First-principles data

transition-state theory on ωB97M-V//r2SCAN+rVV10 run on hydrogen-covered silicon (001)-2×1 surface with a single subsurface germanium atom immediately under the reacting site, reaction Si2H6(g) + H* → SiH3* + SiH4(g) (exchange with a surface group; the molecule's Si atom gives one of its own H atoms to the leaving group, and takes the surface's) at a surface Si atom, 2.36 nm² cell (remark: not checked against measurements) finished: decadic logarithm of the rate per available site in 1/s, from the gas phase over the barrier, at 1 Torr and 400 °C = -8.6, decadic logarithm of the rate per available site in 1/s, from the gas phase over the barrier, at 1 Torr and 600 °C = -6.0, decadic logarithm of the rate per available site in 1/s, from the gas phase over the barrier, at 1 Torr and 800 °C = -4.4, decadic logarithm of the rate per available site in 1/s, from the gas phase over the barrier, at 1 Torr and 1000 °C = -3.2, log10(k/s⁻¹) from the adsorbed state at 400 °C = -1.4, log10(k/s⁻¹) from the adsorbed state at 600 °C = 1.8